DFT results

- amorphous Si₃N₄ with 4.3×10¹⁴ cm⁻² NH₂ and 4.3×10¹⁴ cm⁻² NH, reaction N-H* + SiMe2(nOct)(NMe2) → N-SiMe2(nOct)* + HNMe2 (SiMe2(nOct)(NMe2) = (dimethylamino)dimethyl(octyl)silane), 2.33 nm² periodic slab model: ωB97M-V//r²SCAN+rVV10 (remark: r2SCAN+rVV10 missed its lab check on barriers; its edge-sharing tetrahedra may be unusually reactive; one patch of a glass that a learned potential made; the slab has a lower form) activation barrier from the adsorbed state 1.56 eV, transition-state energy relative to the separated reactants 0.34 eV
- bare CoSi₂(111) with the surface stacking sequence Si/Co/Si, reaction MoO2Cl2 → MoO2Cl* + Cl*, 1.10 nm² periodic slab model: optB88-vdW//r²SCAN+rVV10 (remark: r2SCAN+rVV10 missed its lab check on barriers; a higher saddle may lie on the way; other bonds change too; the adsorbed molecule has a nearly broken bond) activation barrier from the adsorbed state 0.25 eV
- non-crystalline HfO₂ with 6.7 surface OH groups per square nanometer, reaction butanal → C4H7O* + H* (as an enolate), 1.19 nm² periodic slab model: ωB97M-V//r²SCAN+rVV10 (remark: r2SCAN+rVV10 missed its lab check on barriers; one patch of a glass that a learned potential made) activation barrier from the adsorbed state 1.20 eV, transition-state energy relative to the separated reactants -0.08 eV
- hydroxylated α-cristobalite SiO₂(101) with 4.9 single silanols per nm², etch step (*NH)3SiF + H2O(g) → (*NH)2SiF(OH) + *NH2 (H2O breaking the Si-N back bond; NH in place of three of the site's O neighbours), in-plane supercell area: 1.63 nm2: ωB97M-V//r²SCAN+rVV10 with a CCSD(T) cluster correction (remark: r2SCAN+rVV10 missed its lab check on barriers) activation energy from the adsorbed state 1.66 eV, transition-state energy relative to the separated reactants 1.00 eV, reverse activation energy 1.01 eV
- otherwise Cl-saturated Ge(001)(2×1), reaction Ge2H6(g) → GeH3* + GeH3* (dissociative adsorption) at the two atoms of one dimer (bare Ge and bare Ge), 2.56 nm² simulation cell: HSE06-D3(BJ)//r²SCAN+rVV10 (remark: r2SCAN+rVV10 missed its lab check on barriers; a lower path may exist) activation energy from the adsorbed state 1.06 eV, transition-state energy relative to the separated reactants 0.05 eV, reverse activation energy 2.48 eV
- Si0.5Ge0.5(100)-(2×1), with one Cl on each dimer atom, etch step Cl2(g) → Cl (held as an anion, near the surface but with no covalent bond to it) + Cl (on the site's own Si and its neighbour Ge), with the surface's Si-Ge (the named bond) parted (the first reaction of Cl2 near the Si-Ge dimer bond of (*Ge)(*GeCl)(*Si)SiCl), 1.22 nm² cell: rev-vdW-DF2//r²SCAN+rVV10 (remark: r2SCAN+rVV10 missed its lab check on barriers; another bond may react more easily; one random arrangement of the alloy) activation energy from the adsorbed state 0.44 eV, transition-state energy relative to the separated reactants 0.25 eV, reverse activation energy 0.52 eV, overall barrier (largest rise from any state to a later one) 0.44 eV
- bare Ru(0001), reaction RuO4 → RuO4* (between the inhibitors) at a full inhibitor layer of butanethiol (bound by BuSH → C4H9S* + ½ H2; 5.7 per nm²), 1.57 nm² cell: rev-vdW-DF2//r²SCAN+rVV10 (remark: not checked against measurements; the adsorbed precursor is ionized, so this holds only at about one per cell; the inhibitors move aside, over an unknown barrier; the top may be a constrained point on the way into the layer) activation barrier from the adsorbed state 1.51 eV
- non-crystalline Al₂O₃ with 7.2 surface OH groups per square nanometer, reaction O-H* + MoCp2H2 → O-MoH(C5H5)2* + H2 (MoCp2H2 = bis(cyclopentadienyl)dihydridomolybdenum), 1.11 nm² periodic slab model: optB88-vdW//r²SCAN+rVV10 (remark: r2SCAN+rVV10 missed its lab check on barriers; one patch of a glass that a learned potential made; the slab has a lower form) activation barrier from the adsorbed state 2.41 eV, transition-state energy relative to the separated reactants 1.15 eV
- Si₄₆N₃₂C₂₆H₂₈ model of a-SiCN:H at 21 at% H, reaction Si-C + NH3 → Si-NH2 + H-C of one molecule with one Si-C bond, at the bond with the lowest TS energy found: rev-vdW-DF2 on r²SCAN+rVV10 geometries (remark: barely checked against measurements; the glass is a bond-switching model; this glass's gap and easiest reactions may be those of defects; probably about 0.2 eV too low, to judge by coupled cluster on molecules) transition-state energy above the molecule's lowest state beside the bond 0.68 eV
- a-MoO₃ with 4.1 OH/nm² (Mo native oxide model), reaction OH* + BuSH → SBu* + H2O (BuSH = butanethiol), 1.46 nm² periodic slab model: optB88-vdW//r²SCAN+rVV10 (remark: r2SCAN+rVV10 missed its lab check on barriers; one patch of a glass that a learned potential made) activation barrier from the adsorbed state 0.93 eV, transition-state energy relative to the separated reactants -0.10 eV
- bare TiN(100) slab, reaction CHO2* → CHO* + O* at a full inhibitor layer of HCOOH (bound by HCOOH → CHO2* + ½ H2; 5.6 per nm²), 1.78 nm² periodic slab model: r²SCAN+rVV10 (remark: this method missed its lab check on layers' densities and losses) activation barrier 2.41 eV
- amorphous Ta2O5 with 4.7 OH per nm², reaction HfI4 → HfI3* + I*, 1.27 nm² cell: HSE06-D3(BJ)//r²SCAN+rVV10 (remark: r2SCAN+rVV10 missed its lab check on barriers; a lower path may exist; includes a surface proton's move; one patch of a glass that a learned potential made; the saddle covers only part of the step; the slab has a lower form) activation barrier from the adsorbed state 0.82 eV
- Si(110) with H termination away from the reaction site, reaction AlCl3(g) → AlCl2* + Cl* (dissociative adsorption) at two bonded surface atoms (bare Si and bare Si), 1.25 nm² simulation cell: HSE06-D3(BJ)//r²SCAN+rVV10 with a ωB97M-V cluster correction (remark: r2SCAN+rVV10 missed its lab check on barriers; a higher saddle may lie on the way; the saddle covers only a later part of the step) E_a from the start of the path 0.04 eV, transition-state energy relative to the separated reactants -2.19 eV, reverse activation energy 0.01 eV
- otherwise uncovered (101̄0) surface of Al₀.₂₅Ga₀.₇₅N, reaction Mg(C5H5)2(g) + NH2* → NH(MgC5H5)* + C5H6(g) (exchange with a surface group; the two bonds swap partners) at a surface Ga atom, co-adsorbed H on an adjacent N, slab supercell with 1.29 nm² surface area per side: RPBE//r²SCAN+rVV10 (remark: not checked against measurements; a higher saddle may lie on the way; crowded by its periodic images; one random arrangement of the alloy; the saddle covers only a later part of the step) E_a from the start of the path 1.59 eV, transition-state energy relative to the separated reactants 0.17 eV, barrier for the back reaction of the adsorbed products 0.87 eV
- Si(001)-(2×1):H, reaction H* + H* → H2(g) (recombinative desorption) at neighbouring atoms of two dimers in one row (Si-H and C-H), 2.36 nm² simulation cell: HSE06-D3(BJ)//r²SCAN+rVV10 with a CCSD(T) cluster correction (remark: r2SCAN+rVV10 missed its lab check on barriers) activation energy 3.36 eV
- bare Cu(111) surface, reaction CoCp2 → CoC5H5* + C5H5* (CoCp2 = bis(cyclopentadienyl)cobalt), 0.88 nm² periodic slab model: optB88-vdW//r²SCAN+rVV10 (remark: r2SCAN+rVV10 missed its lab check on barriers; a higher saddle may lie on the way) activation barrier from the adsorbed state 1.67 eV, transition-state energy relative to the separated reactants 0.53 eV
- (001)-oriented tetragonal SrTiO₃ with a clean SrO-terminated surface, etch step *OH + *OH → *O + H2O(g) (H2O forming from OH and a neighbouring OH; once the site has reacted with 2 HF), in-plane supercell area: 1.21 nm2: HSE06-D3(BJ)//r²SCAN+rVV10 (remark: not checked against measurements; the initial surface may have a lower form) activation energy 0.97 eV, E_a,rev (from an intermediate) 0.13 eV
- amorphous WO₃, OH coverage 4.1 nm⁻² (native WOx model), reaction MoOCl4 → MoOCl3* + Cl*, 1.46 nm² periodic slab model: optB88-vdW//r²SCAN+rVV10 (remark: r2SCAN+rVV10 missed its lab check on barriers; one patch of a glass that a learned potential made) activation barrier from the adsorbed state 0.60 eV, transition-state energy relative to the separated reactants -0.43 eV
- chlorinated rutile TiO₂(110) surface with 2.6 terminal and 2.6 bridging Cl atoms per nm², etch step *TiCl2 + *O + HF(g) + HF(g) → *TiCl2-F + *O-H + HF(g) (HF splitting its H-F bond over TiCl2 and O, with a second HF as the proton's relay), initial bond lengths of one Ti at the site: Ti–O 1.83, 1.84, 1.96, 2.01 Å and Ti–Cl 2.47, 2.50 Å, 1.15 nm² cell: RPBE//r²SCAN+rVV10 (remark: not checked against measurements; a barrierless path may exist; a higher saddle may lie on the way; includes the strain of a crowded layer; sensitive to the slab's thickness; the barrier may be largely the molecule's release from another site; the saddle covers only a later part of the step) activation energy from the adsorbed state 1.25 eV, transition-state energy relative to the separated reactants 0.83 eV
- Mo(110) with its terrace covered by 3.6 F per nm², etch step *MoO + *F → MoOF(g) (the Mo is an adatom, and takes F from the terrace), in-plane supercell area: 1.12 nm2: rev-vdW-DF2//r²SCAN+rVV10 (remark: not checked against measurements) activation energy 0.30 eV, E_TS − E_products(ads) 0.58 eV
- otherwise clean GaAs(001)-β2(2×4), reaction C2H5* → H* + C2H4(g) (β-hydride elimination; the group's β H atom goes to a surface Ga atom that is bonded to its site) at the two atoms of one dimer (As-C2H5 and bare As), the dimer is a top one, 2.55 nm² cell: r²SCAN+rVV10 (remark: not checked against measurements; the saddle covers only part of the step) activation energy 1.62 eV, reverse reaction barrier measured from an intermediate 0.46 eV
- AlN(101̄0) with adsorbed NH₂ (one per top Al) and H (one per top N), reaction N-H* + SiMe3(NMe2) → N-SiMe3* + HNMe2 (first ligand exchange), 0.93 nm² simulation cell: HSE06-D3(BJ)//r²SCAN+rVV10 (remark: r2SCAN+rVV10 missed its lab check on barriers) activation energy from the adsorbed state 1.88 eV, transition-state energy relative to the separated reactants 1.24 eV, barrier for the back reaction of the adsorbed products 2.01 eV, overall energy barrier including desorption (largest rise from any state to a later one) 1.88 eV